DFT results

| Crystal | Symmetry | System | Method | Remark | Result |
|---|---|---|---|---|---|
| 2H-TaS$_2$ | P6$_3$/mmc, #194 | +2.4% axial strain along [1-100] at fixed cross-section | r2SCAN+D3(BJ) | - | average nearest-neighbour interatomic distance 2.471 angstrom; min. S–1NN distance 2.471 angstrom; longest center-to-vertex distance in the S coordination polyhedron 2.489 angstrom |
| tetragonal intermetallic MnFeCo$_6$ | I4/mmm, #139 | - | DFT (PBEsol) | doubtful | net spin moment 0.9 μB per atom |
| tetragonal intermetallic Mn$_7$Pd$_9$ | I4/mmm, #139 | (110)-plane biaxial strain: +2.4% | DFT (PBEsol) | not the ground state | lattice parameter along the a axis 8.154 angstrom; lattice parameter c 7.108 angstrom; ρ 9.443 g/cm^3; average nearest-neighbour interatomic distance 2.637 angstrom; min. Pd–1NN distance 2.620 angstrom; longest center-to-vertex distance in the Pd coordination polyhedron 3.325 angstrom |
| CrInAl2 | I4/mmm | - | PBEsol+DMFT | - | largest screened d-shell local moment in the paramagnetic phase 2.008 μB; largest instantaneous d-shell moment m$_{inst}$ 2.712 μB |
| orthorhombic N | Cmcm, #63 | external pressure of 3 GPa | HSE06+D3 | - | effective mass of electrons 1.55 m_e |
| cubic barium tin hafnium oxide (BaSnHf$_2$O$_6$) | Fm-3m, #225 | - | DFT (LDA) | - | formation energy per atom -3.3 eV atom⁻¹ |
| Cs2InCl5 | P4/mmm | - | DFT (PBEsol) | - | cell volume per atom 35 A^3/atom |
| orthorhombic calcium nitride (CaN$_6$) | Fddd, #70 | - | LMBJ | - | effective mass of electrons 1.09 m_e |